DFT results

Compound & System & Theory & Remark & Em(Pt_Cu–V_Cu) along [-101] [eV] & Em(Pt_Cu–V_Cu) along [1-21] [eV] \\
\hline
Pt diffusion along the coincidence interface of Cu(111) with Si-terminated 3C-SiC(111) & matched at 13:9 surface cells, rotated by 13.9°, SiC strained by -1.4% and -1.4% & r²SCAN & this method missed its lab check; an idealized interface & 1.13 & 1.13 \\